Computed values

- Zr<sub>3</sub>GeO<sub>8</sub> (Pmm2): rSCAN electron band mass 0.51 mₑ
- MoIrSi (F-43m): PBE E<sub>f</sub> -0.28 eV per atom
- GeSe, sheet: rev-vdW-DF2 ionization energy 4.48 eV
- Rb2O6IBr (R3m), +1% biaxial strain in the (10-10) plane: LDA mean atomic volume 16.9 A^3/atom